First-principles data

Task: estimate the hybrid DFT (HSE06) result for Y<sub>3</sub>Ru<sub>2</sub>Pt in No. 123.
Answer: DOS near E<sub>F</sub> (about ±0.2 eV) 0.296 states/eV per atom